Computed values

formula; system; theory; remark; relative energy of the initial configuration (zero: neutral passivated defect alone + gaseous NH₃) [eV]
a Si dangling bond (backed by three O) near the interface of SiO2 on Si0.75Ge0.25(110) strained to Si; 4.3 Å into the amorphous SiO2 from interface 2, total charge 0, reaction: Si-H + NH3 → Si-NH2 + H2; HISS; "one path at one site in one model; an end point may not be fully relaxed; may include a change elsewhere in the stack; the path dips below its start; the reactants have a lower arrangement; not checked against measurements"; 0.73